According to RPBE + Boltzmann transport with electron-phonon scattering, TaGa3 in I4/mmm (remark: the same calculation in r2SCAN missed its lab check) has a ρa(295 K), phonon-limited of 32.5 μΩ·cm, a ρph along the c axis at 295 K of 36.7 μΩ·cm, a resistivity due to phonon scattering at T = 295 K (1/σ_avg, with σ averaged over directions) of 33.8 μΩ·cm and an electron mean free path at 295 K, ρλ/ρph of 10.0 nm.
According to r2SCAN + Boltzmann transport, rocksalt NbC in Fm3̄m (remark: this method missed its lab check; the mean free path is too short for Boltzmann transport to be reliable) has a phonon contribution to the electrical resistivity at 295 K of 24.6 μΩ·cm, a phonon contribution to the electrical resistivity at 373 K of 32.2 μΩ·cm and a phonon contribution to the electrical resistivity at 673 K of 59.1 μΩ·cm.
According to r2SCAN + Boltzmann transport with electron-phonon scattering, ZrAl3-type Pd₃In in I4/mmm (remark: this method missed its lab check) has a ρa(295 K), phonon-limited of 8.34 μΩ·cm, a ρph along the c axis at 295 K of 9.46 μΩ·cm, a resistivity due to phonon scattering at T = 295 K (1/σ_avg, with σ averaged over directions) of 8.68 μΩ·cm and an electron mean free path at 295 K, ρλ/ρph of 35.8 nm.
At the RPBE + Boltzmann transport with electron-phonon scattering level, L12 LaPb3 in Pm-3m (remark: the same calculation in r2SCAN missed its lab check) shows a phonon contribution to the electrical resistivity at 295 K of 24.8 μΩ·cm and an electron mean free path at 295 K, ρλ/ρph of 4.46 nm.